First-principles data

| compound | case | functional | remark | Si 2p core-level shift relative to the same atom in the defect-free structure [eV] |
|---|---|---|---|---|
| SiO2 on the polar faces of 4H-SiC (model 3) | Si atom (bonded to 1 H at 1.81 Å and 3 C at 1.84 to 1.86 Å; bonded to the added H; 5.9 Å into the 4H-SiC from the interface at the Si face (0001) of 4H-SiC) at interstitial H (charge +1; 4.5 Å into the 4H-SiC from the interface at the Si face (0001) of 4H-SiC) in a stack | HSE06 ΔSCF | atoms' shifts narrowly missed their lab check; one small model of the interface; the frozen core made Si's shifts 12% too large in test molecules | 1.11 |